Calculated properties

[DD-PBE0 on HSE06 geometries] wurtzite AlN (space group P63mc), Y on Al's site next to interstitial N, charge 0, spin 1/2, about Cs symmetry, nucleus: Al with 4 N at 1.90 to 1.92 Å, 2.96 Å from the atom with the most spin (remark: the isotropic part lacks core polarization): ²⁷Al isotropic hyperfine coupling constant = -2.48 MHz, ²⁷Al anisotropic hyperfine constant b (A∥ = a + 2b) = 0.44 MHz
[DD-PBE0 on HSE06 geometries] theta-Al2O3 (space group C2/m, #12), silicon–magnesium defect pair (Si_Al–Mg_Al), charge +1, spin 1/2, on the Al site with 4 O at a mean 1.77 Å and the Al site with 6 O at a mean 1.93 Å, about C1 symmetry, nucleus: Al with 6 O at 1.87 to 1.96 Å, 1.96 Å from the atom with the most spin (remark: HSE06, which gave the structure, may spread the hole too far; the isotropic part lacks core polarization): ²⁷Al isotropic hyperfine coupling constant = -15.8 MHz, ²⁷Al anisotropic hyperfine constant b (A∥ = a + 2b) = 1.18 MHz